Calculated properties

Hg5AuCu2 [I4/mmm] | DFT (PBEsol) (remark: doubtful: the cell and its end members may not have kept one structure) | ΔE_mix vs. Pm-3m Au3Cu and Pm-3m Hg3Cu: 3.446 meV atom⁻¹
HgAu5Cu2 [I4/mmm] | DFT (PBEsol) (remark: doubtful: the cell and its end members may not have kept one structure) | ΔE_mix vs. Pm-3m Au3Cu and Pm-3m Hg3Cu: -6.801 meV atom⁻¹